DFT results

GaTa$_{5}$B$_{2}$ (I4/mcm) by DFT (PBE) => density 14.30 g/cm³, energy above competing phases 6 meV/atom, cohesive energy 7.48 eV/atom, states at Fermi level 0.46 per eV per atom
Dy3Au4Si4 (Immm) by DFT (r2SCAN) => density 11.07 g/cm³, energy above competing phases 31 meV/atom, states at Fermi level 0.19 per eV per atom
WFe$_{5}$NaO$_{11}$ (P6$_{3}$mc) by r2SCAN+U => density 5.42 g/cm³, energy above competing phases 63 meV/atom
NiMg$_{2}$H$_{4}$ (Imm2) by DFT (r2SCAN) => density 2.85 g/cm³, energy above competing phases 39 meV/atom, cohesive energy 2.75 eV/atom; vs expt.: NiMg2H4 (C2/c): density 2.685 g/cm³
BaSrTi2O6 (R3m) by DFT (r2SCAN) => density 5.54 g/cm³, energy above competing phases 9 meV/atom, cohesive energy 6.45 eV/atom
BiF$_{5}$ (I4/m) by r2SCAN+D4 => density 5.81 g/cm³; vs expt.: density 5.55 g/cm³ (298 K)
Li$_{2}$GeO$_{3}$ (P$\bar{1}$) by DFT (r2SCAN) => density 3.41 g/cm³, cohesive energy 4.70 eV/atom; vs expt.: Li2GeO3 (Cmc21): density 3.5 g/cm³ (single crystal, 293 K, ultrasonic velocity)
Sr$_{9}$Cs$_{2}$Te$_{9}$ (I4/mmm), without spin polarization by r2SCAN+rVV10 => density 4.23 g/cm³, cohesive energy 3.88 eV/atom, states at Fermi level 0.252 per eV per atom